Calculated properties

| crystal | case | functional | remark | A_iso(¹³C) [MHz] | ¹³C anisotropic hyperfine parameter b (A∥ = a + 2b) [MHz] | integrated spin magnetization in the atom's Voronoi volume [electrons] |
|---|---|---|---|---|---|---|
| diamond (C) | Al–C defect pair (Al_C–C_i), charge 0, spin 1/2, about C1 symmetry, nucleus: C with 3 C at 1.33 to 1.44 Å, part of the defect and with the most spin | PBEsol on HSE06 geometries | - | 54.1 | 73.8 | 0.607 |
| 4H-SiC | Mg–Sc defect pair (Mg_Si–Sc_Si), 4H polytype, charge +1, spin 2, on the hexagonal site of Si and the quasi-cubic site of Si, about Cs symmetry, nucleus: C with 3 Si at 1.85 to 1.87 Å and 1 Mg at 2.12 Å, 5.84 Å from the atom with the most spin, mean of 2 alike | DD-PBE0 on HSE06 geometries | the ground state is unsure | 8.35 | 10.7 | 0.459 |